Simulation summary

Formula & Symmetry & Case & Functional & Calculated largest gap near E$_F$ [eV] & Calculated ε(lowest unoccupied) − ε(highest occupied) [eV] & lab value \\
\hline
chalcopyrite ZnSiAs$_2$ & - & - & DFT-HSE06 & 1.788 & 1.788 & band gap = 1.74 eV (chalcopyrite, 300 K) \\
Cd3Zn3Se2Te4 & Pm & Cl substituting for Se (next to 4 Cd), 1 in 4 & SOGGA & 0.632 & 0.000 & - \\